DFT-r2SCAN run on Ho2HgO4 (C2/m) finished: square root of the per-axis mean-square displacement (MSD) of Ho at 0 K = 0.030 Å, square root of the per-axis mean-square displacement (MSD) of Hg at 0 K = 0.033 Å, square root of the per-axis mean-square displacement (MSD) of O at 0 K = 0.055 Å
DFT-r2SCAN run on LaIrO3 (Pnma) finished: square root of the per-axis mean-square displacement (MSD) of La at 0 K = 0.033 Å, square root of the per-axis mean-square displacement (MSD) of Ir at 0 K = 0.026 Å, square root of the per-axis mean-square displacement (MSD) of O at 0 K = 0.056 Å
r2SCAN+rVV10 run on TlLuTe2 (R-3m) finished: square root of the per-axis mean-square displacement (MSD) of Tl at 0 K = 0.045 Å, square root of the per-axis mean-square displacement (MSD) of Lu at 0 K = 0.036 Å, square root of the per-axis mean-square displacement (MSD) of Te at 0 K = 0.039 Å
r2SCAN+rVV10 run on CuBe2GaTe4 (I-42m) finished: square root of the per-axis mean-square displacement (MSD) of Cu at 0 K = 0.049 Å, square root of the per-axis mean-square displacement (MSD) of Be at 0 K = 0.072 Å, square root of the per-axis mean-square displacement (MSD) of Ga at 0 K = 0.043 Å, square root of the per-axis mean-square displacement (MSD) of Te at 0 K = 0.037 Å
r2SCAN+U run on MgFeSn2O6 (P1) finished: square root of the per-axis mean-square displacement (MSD) of Mg at 0 K = 0.051 Å, square root of the per-axis mean-square displacement (MSD) of Fe at 0 K = 0.042 Å, square root of the per-axis mean-square displacement (MSD) of Sn at 0 K = 0.030 Å, square root of the per-axis mean-square displacement (MSD) of O at 0 K = 0.053 Å
DFT-r2SCAN run on Sr4Ir6O19 (I23) finished: square root of the per-axis mean-square displacement (MSD) of Sr at 0 K = 0.045 Å, square root of the per-axis mean-square displacement (MSD) of Ir at 0 K = 0.026 Å, square root of the per-axis mean-square displacement (MSD) of O at 0 K = 0.056 Å
DFT-r2SCAN run on cubic perovskite BaNbO3 finished: square root of the per-axis mean-square displacement (MSD) of Ba at 0 K = 0.035 Å, square root of the per-axis mean-square displacement (MSD) of Nb at 0 K = 0.030 Å, square root of the per-axis mean-square displacement (MSD) of O at 0 K = 0.055 Å
r2SCAN+U run on Ni3O4 (Cmmm) finished: square root of the per-axis mean-square displacement (MSD) of Ni at 0 K = 0.036 Å, square root of the per-axis mean-square displacement (MSD) of O at 0 K = 0.050 Å
r2SCAN+rVV10 run on In2TeS4 (I4/m) finished: square root of the per-axis mean-square displacement (MSD) of In at 0 K = 0.045 Å, square root of the per-axis mean-square displacement (MSD) of Te at 0 K = 0.042 Å, square root of the per-axis mean-square displacement (MSD) of S at 0 K = 0.055 Å
DFT-r2SCAN run on Si (C2/m) finished: square root of the per-axis mean-square displacement (MSD) of Si at 0 K = 0.049 Å
DFT-r2SCAN run on LaPd (Cmcm) finished: square root of the per-axis mean-square displacement (MSD) of La at 0 K = 0.041 Å, square root of the per-axis mean-square displacement (MSD) of Pd at 0 K = 0.047 Å
DFT-r2SCAN run on EuPtGe3 (I4mm) finished: square root of the per-axis mean-square displacement (MSD) of Eu at 0 K = 0.039 Å, square root of the per-axis mean-square displacement (MSD) of Pt at 0 K = 0.032 Å, square root of the per-axis mean-square displacement (MSD) of Ge at 0 K = 0.043 Å